DFT results

At the PBEsol level, rhombohedral LiBiO3(11-20) [No. 167] (5.4 Å slab) shows a VBM depth below vacuum of 7.0 eV.

At the r2SCAN level, cubic Cs2MoTlF6(110) [No. 225] (6.8 Å slab) shows a VBM depth below vacuum of 3.5 eV.

At the r2SCAN level, the (110) surface of CsTlClI [P4mm] (6.8 Å film) shows a VBM depth below vacuum of 5.2 eV.

According to HSE06@PBE, rhombohedral ZrSiC2(11-20) [No. 160] (9.9 Å slab) has a VBM depth below vacuum of 4.0 eV.

At the HSE06@PBE level, tetragonal LuNbO4(110) [No. 141] (5.0 Å slab) shows a VBM depth below vacuum of 8.7 eV.

At the PBE+D3(BJ) level, the (001) surface of clinopyroxene MgGeO3 [C2/c] (5.1 Å film) shows a VBM depth below vacuum of 6.4 eV.

According to rSCAN, tetragonal Al3As2Sb(100) [No. 119] (8.3 Å slab) has a VBM depth below vacuum of 5.3 eV.

According to PBEsol, a sheet of Bi3SbAs2Se3Te6 (remark: doubtful) has a VBM depth below vacuum of 5.4 eV.